Calculated properties

1. 2H-WS2 (space group P63/mmc), Bi on W's site: r2SCAN+rVV10 Bi–S nearest-neighbour bond length for charge 0 2.59 Å, off-center displacement of Bi (charge state 0) 0.11 Å, Bi–S nearest-neighbour bond length for charge -2 2.64 Å, off-center displacement of Bi (charge state -2) 0.04 Å